Computed values

NbW3S5Te3 (P3m1) by HSE06 -> density of states within about 0.4 eV of the Fermi energy 0.218 states/eV per atom
PtTe(101) slab (#131), d_slab = 13.6 Å by r2SCAN -> mean NN distance 2.566 Å, film thickness measured between the outermost atomic centers 11.60 Å, minimum distance between any two atoms 2.500 Å
Fr2MnCl4 (#139), neutral Cl-site vacancy (V_{Cl}) (next to 1 Mn), supercell size: 28 atoms by r²SCAN+rVV10 -> calculated largest eigenvalue gap in the neighborhood of the Fermi level 2.566 eV, calculated HOMO-LUMO gap 0.411 eV
TaNbNi (#69) by PET-OMat-S (machine-learned potential) -> compression modulus 194 GPa
Sr2Au2Sb (C2/m), neutral Sb-on-Au antisite, 30-atom cell, from the pure elements by PBEsol (remark: doubtful: it relaxed to a cell whose proportions differ from the given one's by over 8%) -> ΔE_f 0.02 eV
ScZn2 (P6/mmm) by PBEsol -> volume 16.7 Å³ per atom
PuRu2Si2 (I4/mmm) by LDA -> net magnetization 1.00 Bohr magnetons per atom
Zr6SeS3 (Amm2) by PET-MAD-S 1.6 (machine-learned potential) -> polycrystalline shear wave velocity 2.769 km s⁻¹, θ_D^el 334.4 K